Calculated properties

1. step with initial state cyclo[C(C(CH)(CH3))CHCHC(CH3)CHCH]* and final state cyclo[C(C(CH)(CH3))CHCHC(CH2)CHCH]* + H* on Ru (10-11): rev-vdW-DF2 (remark: not checked against measurements) reaction energy E_rxn, non-interacting separate adsorbates -0.56 eV
2. 4H-carborundum [P6_3mc], As_{Si}-V_{Si} pair, 4H polytype, charge -2, spin 1/2, on the quasi-cubic site of Si and the quasi-cubic site of Si, about C1 symmetry, nucleus: Si with 4 C at 1.83 to 1.91 Å, 1.83 Å from the atom with the most spin: PBEsol on HSE06 geometries spin-up minus spin-down electron count in the atom's Voronoi cell 0.009 electrons
3. amorphous Al2O3 on monolayer MoS2, O atom (bonded to 1 H at 0.96 Å and 2 Al at 1.82 to 1.88 Å; 0.5 Å from the defect's centre; 1.9 Å into the amorphous Al2O3 from the interface) at an O dangling bond (backed by two Al) with added H (charge 0; 1.7 Å into the amorphous Al2O3 from the interface) in a stack: r2SCAN ΔSCF on HSE06+D3(BJ) geometries (remark: atoms' shifts narrowly missed their lab check; one small model of the interface; includes a wider rearrangement of the stack) E_B(O 1s, with defect) − E_B(O 1s, same atom without defect) -0.11 eV
4. nickel monosilicide [Pnma], N atoms dispersed at random in the lattice interstices, c = 6.2/100 per lattice site: GGA-PBEsol (remark: a cell changed shape, which a film might not allow) RMS atomic displacement from lattice sites 0.17 Å, largest principal strain against the perfect crystal at equal volume (in any cell, uncertain by up to 2 points) 6.1 %, mean number of silicon neighbours around an interstitial 2, mean number of nickel neighbours around an interstitial 3